Computed values

- clean β-Si3N4(0001) surface, N atom (in C9H24HfN3; bonded to 2 C and Hf) of the adsorbed product of the step Hf(NEtMe)4 → Hf(NEtMe)3* + NEtMe*, coverage 0.67 per nm²: r²SCAN ΔSCF on r²SCAN+rVV10 geometries (remark: not checked against measurements; the surface is metastable, as it has a lower form; the product may have lower forms) N 1s binding energy shift vs. N bound to 2 C and Hf in gaseous TEMAH 1.76 eV, N 1s initial-state shift vs. N bonded to 2 C and Hf in TEMAHf vapor 2.77 eV, contribution of final-state effects to the N 1s XPS shift relative to nitrogen bonded to 2 C and Hf in gaseous tetrakis(ethylmethylamido)hafnium -1.01 eV
- SiO2(101) (α-cristobalite, single SiOH: 4.9 nm⁻²), N atom (in C6H18HfN3OZn; bonded to 2 C, Zn and Hf) of the adsorbed product of the step Zn-O-H* + Hf(NMe2)4 → Zn-O-Hf(NMe2)3* + HNMe2 (earlier: ZnMe2 binds at O-H and loses Me as CH4, then H2O replaces the grafted group's Me with OH, releasing CH4), coverage 0.61 per nm²: HSE06 ΔSCF on r²SCAN+rVV10 geometries (remark: not checked against measurements; the product may have lower forms) N 1s core-level shift with respect to N bound to 2 C and Hf in gas-phase Hf(NMe2)4 1.40 eV
- chlorine-passivated Si(100)-2×1 surface with a single Cl on every dimer atom, N atom (in C8H24N4Zr; bonded to 2 C and Zr, and to Si of the surface) of reacted Zr(NMe2)4 (split into C6H18ClN3Zr (with Cl from the slab, with no bond to the surface) and C2H6N (on Si)), coverage 0.85 per nm²: HSE06 ΔSCF on r²SCAN+rVV10 geometries (remark: not checked against measurements; other products may be lower) ΔEb(N 1s) vs. gas-phase Zr[N(CH3)2]4 (N bonded to 2 C and Zr) 1.24 eV
- monoclinic HfO2 (P21/c), Sn on Hf's site next to interstitial N, charge -1, on the O site with 3 Hf at 2.04 to 2.14 Å, atom: N with 1 O at 1.45 Å, 1 Sn at 2.06 Å and 2 Hf at 2.12 to 2.22 Å, part of the defect: HSE06 ΔSCF on r²SCAN geometries (remark: such values missed their lab check) N 1s core-level binding energy shift relative to substitutional N on the O site in charge state -1 2.34 eV
- wurtzite AlN, substitutional carbon on the aluminum site, charge +1, atom: N with 1 C at 1.59 Å and 3 Al at 2.00 Å, 1.6 Å from the defect: PBEsol ΔSCF on r²SCAN geometries (remark: such values missed their lab check) N 1s core-level shift relative to the perfect crystal 1.53 eV
- ruthenium (0001) bearing a complete H adlayer in the fcc positions, N atom (in C3H2CoNO4; bonded to H, O and Co, and to Ru of the surface) of reacted Co(CO)3(NO) (turned into C3HCoNO4 (with H from the slab, on H and Ru)), coverage 0.99 per nm²: PBEsol ΔSCF on r²SCAN+rVV10 geometries (remark: not checked against measurements; other products may be lower) XPS chemical shift of N 1s vs. N bonded to O and Co in the free Co(CO)3(NO) molecule, corrected by adding the adsorbate-free surface's work function -4.05 eV
- p(2×2)-O/Ir(111) (0.25 ML, fcc hollow), N atom (bonded to 2 C, and to Ir of the surface) of intact adsorbed pyridine, coverage 0.98 per nm²: RPBE ΔSCF on r²SCAN+rVV10 geometries (remark: not checked against measurements; at best metastable, as a reacted form is lower) core-level N 1s binding-energy shift (relative to N bonded to 2 C in gaseous pyridine, after adding the adsorbate-free surface's work function) 0.35 eV
- bare Mo(110) surface, N atom (bonded to 3 C, and to Mo of the surface) of intact adsorbed NMe3, coverage 0.89 per nm²: RPBE ΔSCF on r²SCAN+rVV10 geometries (remark: not checked against measurements) core-level N 1s binding-energy shift (relative to N bonded to 3 C in gaseous NMe3, after adding the adsorbate-free surface's work function) 0.09 eV
- bare TiN(100), N atom (bonded to 3 C, and to Ti of the surface) of intact adsorbed NMe3, coverage 0.86 per nm²: RPBE ΔSCF on r²SCAN+rVV10 geometries (remark: not checked against measurements; the hole is probably overscreened in this small cell) core-level N 1s binding-energy shift (relative to N bonded to 3 C in gaseous NMe3, after adding the adsorbate-free surface's work function) -0.75 eV
- Si2N2O (Cmc21), Zn on Si's site, charge -2, atom: N with 2 Si at 1.65 Å and 1 Zn at 1.95 Å, 2.0 Å from the defect: HSE06 ΔSCF on r²SCAN geometries (remark: such values missed their lab check) N 1s core-level shift relative to the perfect crystal -2.86 eV